[TiO(C₆H₄O₂)(OH)₂]²⁻(aq), square pyramidal, singlet, ligand bound by 2 phenolic O; ligand, in any protonation state: catecholate / B3LYP-D4/C-PCM with 12 explicit outer waters / mean bond length from Ti to the ligand's phenolic O: 2.044 Å / mean bond length from Ti to oxo: 1.714 Å / mean bond length from Ti to hydroxide: 1.917 Å / number of hydrogen bonds donated to the outer waters: 2 / number of hydrogen bonds accepted from the outer waters: 7